cubic MgNiSn (F-43m, cubic)
functional: r2SCAN
magnetic moment: 0.0 μB/atom